Calculated properties

compound, symmetry, method, theoretical minimum direct energy gap [eV]
cadmium orthogermanate (Cd2GeO4), "I-42d, #122", r²SCANh, 2.428